Simulation summary

When In₇N₂P₄As [R3m, #160] (-1.5% [112̄0] uniaxial strain) is calculated with r2SCAN+D4, the elastic strain energy is 1.393 meV atom⁻¹ and the stress along the uniaxial loading direction (positive for tension) is -1.359 GPa.